DFT results

| crystal | symmetry | theory | formation energy [eV per atom] |
|---|---|---|---|
| CdZnS2 | P3m1 | PET-OMat-S (machine-learned potential) | -0.70 |
| ordered Sb$_{2}$SeS$_{0.5}$Te$_{1.5}$ | C2/m | DFT-PBE | -0.17 |